DFT results

Within DFT (LDA), LaAgSb<sub>2</sub> (P4/nmm, #129) (+2.4% biaxial strain in the (100) plane) is found to have a density of states within about 0.2 eV of the Fermi level of 0.225 states/eV per atom.